Simulation summary

Within r2SCAN, Bi2RuO5 (P21/c) is found to have a separation of the two highest valence bands in the VBM spin channel of 0.00 eV.